Compound & Space group & Case & Method & Remark & Result \\
\hline
VN & P-6m2, no. 187 & vacancy-mediated migration of ruthenium, occupying the N lattice site, associated with a missing N atom & HSE06 on r²SCAN geometries & not checked against measurements; an upper bound; a lower path may be missing; a hybrid on so coarse a k-mesh is unreliable in a metal; activation energies built on it missed their lab check & migration barrier (within the (001) plane) 3.41 eV \\
Ti2N & P4_2/mnm, no. 136 & interstitial copper diffusion & HSE06 on r²SCAN geometries & not checked against measurements; a hybrid on so coarse a k-mesh is unreliable in a metal & migration barrier (along [001]) 0.32 eV \\
TaB2 & P6/mmm, no. 191 & vacancy-mediated migration of copper, occupying the Ta lattice site, associated with a missing Ta atom & RPBE on r²SCAN geometries & not checked against measurements; activation energies built on it missed their lab check & migration barrier (within the (001) plane) 5.07 eV; upper bound on the migration barrier (in all three dimensions) 7.63 eV; top of the highest hop in which the guest moves (above the lowest guest-vacancy pair) 5.07 eV \\
C54 TiSi2 & - & diffusion of the Nb_Ti-V_Ti complex, path: the lowest for long-range travel & RPBE & not checked against measurements & migration barrier 4.49 eV \\
W & Im-3m, no. 229 & vacancy-mediated migration of silicon, occupying the W lattice site, associated with a missing W atom & DFT-r2SCAN & not checked against measurements & migration barrier (in all three dimensions) 2.02 eV; top of the highest hop in which the guest moves (above the lowest guest-vacancy pair) 0.35 eV; solute-vacancy binding energy (positive if they attract) 0.40 eV \\
Zr surface vacancy on CrB-structured ZrAl(001) with mixed Al–Zr termination & - & ideal bulk termination & DFT-PBEsol & the same calculation in r2SCAN missed its lab check on pure metals' adatoms; its lowest form is Al vacancy plus Al on Zr's site; uses lower magnetic states in which it wasn't relaxed; this ideal face wouldn't be stable in equilibrium & migration barrier (along [100]) 2.03 eV; activation energy of diffusion, formation plus migration (along [100], stoichiometric crystal at 300 °C) 2.72 eV; migration barrier counted from the lowest metastable state on its path (along [100]) 1.50 eV \\
ScSi & Cmcm & interstitial Si & DFT-r2SCAN & this method missed its lab check on diffusion in compounds; a lower path may exist & migration barrier (along b) 1.80 eV; activation energy of diffusion, formation plus migration (along b, stoichiometric crystal at 300 °C) 5.14 eV \\
β-Si3N4 & P6_3/m, no. 176 & interstitial hafnium diffusion, path: the lowest for long-range travel along one line, charge +2 & DFT-r2SCAN & not checked against measurements & migration barrier 0.65 eV; migration volume (positive if pressure raises the barrier) -0.4 Å³ \\